First-principles data

Formula	Case	Functional	Remark	0 K thermochemical threshold energy [eV]
gas-phase dissociative electron attachment e⁻ + BMe(NMe2)2 → B(NMe2)2⁻ + CH3	-	r2SCAN-D4//ωB97X-D3(BJ)	not checked against measurements	4.14
appearance of F⁺ from gaseous MoSF₂ under electron impact (co-products: MoSF + 2 e⁻)	-	ωB97M-V//ωB97X-D3(BJ)	not checked against measurements	22.75
gas-phase DEA channel HfO(OH)₂ + e⁻ → HfO(OH)⁻ + OH	-	r2SCAN-D4//ωB97X-D3(BJ)	not checked against measurements	3.74
gas-phase DEA reaction GeCl₂(NH₃) + e⁻ → GeCl(NH₃) + Cl⁻	-	ωB97M-V//ωB97X-D3(BJ)	not checked against measurements	0.60
the gas-phase dissociative electron attachment e⁻ + HfCl4(NHMe2) → HfCl4⁻ + HNMe2	-	r2SCAN-D4//ωB97X-D3(BJ)	not checked against measurements	-0.05
reaction HfCl(NH₂)₃(g) + e⁻ → Hf(NH₂)₃⁺(g) + Cl(g) + 2e⁻	-	ωB97M-V//ωB97X-D3(BJ)	not checked against measurements	11.32
gas-phase dissociative ionization e⁻ + SiBr(NMe2)3 → SiBr(NMe2)2 + NMe2⁺ + 2 e⁻	-	PBE0-D3(BJ)//ωB97X-D3(BJ)	not checked against measurements; a ground state's spin is unsure; the ion is taken intact, though it has a lower isomer	12.62
electron-impact cracking of TaCl₄(OAc) gas to TaCl₄⁺ + OAc + 2e⁻	-	r2SCAN-D4//ωB97X-D3(BJ)	not checked against measurements	11.15
InF⁻ + Cl dissociation channel of electron attachment to an isolated InFCl molecule	-	r2SCAN-D4//ωB97X-D3(BJ)	not checked against measurements	1.59
electron-impact cracking of ZrF₄(C₂H₄) gas to ZrF₄⁺ + C₂H₄ + 2e⁻	-	r2SCAN-D4//ωB97X-D3(BJ)	not checked against measurements	13.79
the gas-phase ion-pair formation e⁻ + SnMe2F → SnMeF⁺ + CH3⁻ + e⁻	-	PBE0-D3(BJ)//ωB97X-D3(BJ)	not checked against measurements	9.99
gas-phase DEA reaction GaF(NH₂) + e⁻ → Ga(NH₂) + F⁻	-	CCSD(T)//ωB97X-D3(BJ)	not checked against measurements	0.15
the gas-phase ion-pair formation e⁻ + SnMe3(vinyl) → SnMe2(vinyl)⁺ + CH3⁻ + e⁻	-	ωB97M-V//ωB97X-D3(BJ)	not checked against measurements	9.17
gas-phase dissociative electron attachment e⁻ + MoCpH(CO)3 → MoCpH(CO)2⁻ + CO	-	PBE0-D3(BJ)//ωB97X-D3(BJ)	not checked against measurements	0.53
gas-phase dissociative ionization e⁻ + Te(OH)(OiPr) → Te(OiPr)⁺ + OH + 2 e⁻	-	PBE0-D3(BJ)//ωB97X-D3(BJ)	not checked against measurements	10.75
electron-induced heterolytic cleavage of gas-phase Pd(PF₃) into the Pd cation and the PF₃ anion	-	PBE0-D3(BJ)//ωB97X-D3(BJ)	not checked against measurements	10.53
gas-phase dissociative ionization e⁻ + InMe2(NMe3) → InMe(NMe3) + CH3⁺ + 2 e⁻	-	PBE0-D3(BJ)//ωB97X-D3(BJ)	not checked against measurements	11.28
gas-phase dissociative electron attachment e⁻ + SiMe3(NH2) → SiMe3⁻ + NH2	-	CCSD(T)//ωB97X-D3(BJ)	not checked against measurements	3.73
the gas-phase dissociative ionization e⁻ + CHCl=CHCl → CHClCH⁺ (rearranged) + Cl + 2 e⁻	parent molecule: (Z)-1,2-dichloroethylene	ωB97M-V//ωB97X-D3(BJ)	-	11.92
the gas-phase dissociative electron attachment e⁻ + Ge(SiH3) → Ge⁻ + SiH3	-	CCSD(T)//ωB97X-D3(BJ)	not checked against measurements	1.03
gas-phase DEA reaction CoF₄ + e⁻ → CoF₃ + F⁻	-	r2SCAN-D4//ωB97X-D3(BJ)	not checked against measurements	-0.75
reaction PCl₂(SH)(g) + e⁻ → PCl(SH)⁺(g) + Cl(g) + 2e⁻	-	CCSD(T)//ωB97X-D3(BJ)	not checked against measurements	11.11
gas-phase dissociative electron attachment e⁻ + SnCl4(NCMe) → SnCl4⁻ + MeCN	NCMe: acetonitrile	ωB97M-V//ωB97X-D3(BJ)	not checked against measurements	-2.13
gas-phase ion-pair formation e⁻ + PMe2(NHMe) → PMe2⁻ + NHMe⁺ (rearranged) + e⁻	-	ωB97M-V//ωB97X-D3(BJ)	not checked against measurements	8.58
gas-phase dissociative electron attachment e⁻ + Ta(SiMe3)F4 → Ta(SiMe3)F3 + F⁻	-	B2GP-PLYP-D3(BJ)//ωB97X-D3(BJ)	not checked against measurements	2.79
gas-phase dissociative ionization e⁻ + HfMe(NMe2)2 → HfMe(NMe2)⁺ + NMe2 + 2 e⁻	-	B2GP-PLYP-D3(BJ)//ωB97X-D3(BJ)	not checked against measurements	9.97
electron-impact cracking of SiCl₂(NCO) gas to SiCl₂⁺ + NCO + 2e⁻	-	B2GP-PLYP-D3(BJ)//ωB97X-D3(BJ)	not checked against measurements	12.81
gas-phase ion-pair formation e⁻ + BF3(NHMe2) → BF2(NHMe2)⁺ + F⁻ + e⁻	-	CCSD(T)//ωB97X-D3(BJ)	not checked against measurements	8.98
gas-phase ion-pair formation e⁻ + PH2(NEt2) → PH2⁻ + NEt2⁺ (rearranged) + e⁻	-	CCSD(T)//ωB97X-D3(BJ)	not checked against measurements	6.66
appearance of F⁺ from gaseous MoF₄Cl under electron impact (co-products: MoF₃Cl + 2 e⁻)	-	CCSD(T)//ωB97X-D3(BJ)	not checked against measurements; some of this molecule's thresholds have a large triples correction	21.21
gas-phase dissociative electron attachment e⁻ + BMe(OtBu) → BMe + OtBu⁻	-	B2GP-PLYP-D3(BJ)//ωB97X-D3(BJ)	not checked against measurements	3.03
gas-phase ion-pair dissociation e⁻ + As(O)H₂ → AsH₂⁺ + O⁻ + e⁻	-	PBE0-D3(BJ)//ωB97X-D3(BJ)	not checked against measurements	11.43